Simulation summary

1. Hf$_{4}$TaW$_{3}$Si$_{4}$ (No. 121): DFT-r2SCAN density of states within about 0.4 eV of the Fermi energy 0.447 states/eV per atom, maximum phonon frequency at Γ (simulation cell) 375.8 cm-1
2. TiCu$_{2}$Pd (No. 123): DFT-PBEsol density of states within about 0.4 eV of the Fermi energy 1.316 states/eV per atom, spin polarization P close to the Fermi level 18.91 %, maximum phonon frequency at Γ (simulation cell) 240.1 cm-1, maximum atom-resolved spin moment 0.613 μ_B